Computed values

Within ωB97M-V//r²SCAN+rVV10, the etch step (*O)3Si(CH3) + O(g) → (*O)3Si(CH2•) + OH(g) (O• taking H) on α-cristobalite SiO2(101) with 4.9 single silanols per nm² (1.63 nm² cell) (remark: not checked against measurements) is found to have a ΔE_ads before reaction (negative if bound) of -0.15 eV, an energy of reaction between the separated reactants and the separated products of 0.09 eV, an energy of reaction from the isolated reactants to the adsorbed products, without desorption of -0.33 eV and a desorption energy (E_des) of the gas-phase product of 0.42 eV.

The reaction Si-H* + Ti(OiPr)4 → Si-Ti(OiPr)3* + iPrOH (ligand exchange on a hydrogen-ended surface) on Si0.5Ge0.5(100)-(2×1), with one H on each dimer atom (1.22 nm² cell) was studied in RPBE//r²SCAN+rVV10 (remark: not checked against measurements; one random arrangement of the alloy), where its adsorption energy of the reactant before it reacts (negative values mean binding) equals 0.53 eV, its E(separated products) − E(separated reactants) equals 0.98 eV, its energy of reaction from isolated reactants to adsorbed products, before any product desorbs equals 1.73 eV and its E_des of the gaseous product equals -0.75 eV.

Within HSE06-D3(BJ)//r²SCAN+rVV10, the etch step (*Si)2(*SiF)Si• + IF5(g) → (*Si)2(*SiF)SiF + IF4(g) (the dangling bond taking F from IF5) on Si(100)-(2×1), with one F on each dimer atom (1.18 nm² cell) (remark: not checked against measurements) is found to have a ΔE_ads before reaction (negative if bound) of -0.52 eV, an energy of reaction between the separated reactants and the separated products of -1.69 eV, an energy of reaction from the isolated reactants to the adsorbed products, without desorption of -2.03 eV and a desorption energy (E_des) of the gas-phase product of 0.34 eV.

Within RPBE//r²SCAN+rVV10, the reaction Si2H6(g) + H* → SiH3* + SiH4(g) (exchange with a surface group; the molecule's Si atom gives one of its own H atoms to the leaving group, and takes the surface's) at a surface Ge atom on H-covered Ge(111) (1.25 nm² cell) (remark: not checked against measurements) is found to have an adsorption energy of the reactant before it reacts (negative values mean binding) of 0.19 eV, an E(separated products) − E(separated reactants) of -0.19 eV, an energy of reaction from isolated reactants to adsorbed products, before any product desorbs of -0.10 eV and an E_des of the gaseous product of -0.10 eV.

The reaction Hf-N-H* + Si2Cl6 → Hf-N-Si(SiCl3)Cl2* + HCl (next cycle's ligand exchange; following N-H* + HfCl4 → N-HfCl3* + HCl and then N-HfCl3* + NH3 → N-HfCl2(NH2)* + HCl and then N-HfCl2(NH2)* + NH3 → N-HfCl(NH2)2* + HCl and then N-HfCl(NH2)2* + NH3 → N-Hf(NH2)3* + HCl; the grafted Hf is bonded to one N and two NH2 of the surface; SiCl3 = trichlorosilyl) on β-Si3N4 (0001) surface with NH2 and NH densities of 6.0 and 6.0 nm⁻², respectively (surface supercell of 1.50 nm²) was studied in RPBE//r²SCAN+rVV10 (remark: not checked against measurements), where its adsorption energy of the reactant before it reacts (negative values mean binding) equals -0.07 eV, its E(separated products) − E(separated reactants) equals 0.23 eV and its reaction energy from separated reactants to separated products, best site found equals -0.14 eV.

The reaction GaCH3(g) + H* → GaH(CH3)* (insertion in a surface bond) at a surface Ga atom on H-terminated GaN(0001) (θ(H) = 3/4, in-plane cell area 1.05 nm²) was studied in RPBE//r²SCAN+rVV10 (remark: not checked against measurements), where its adsorption energy of the reactant before it reacts (negative values mean binding) equals -1.56 eV.